Compound & Symmetry & Theory & Result \\
\hline
RbAgCl$_2$ & P4/mmm, #123 & HSE06@PBE & calculated band-gap energy 2.94 eV \\
TiSiO$_4$ & P$\bar{4}$2$_1$m, #113 & DFT (LDA) & average electron effective mass 1.95 m_0 \\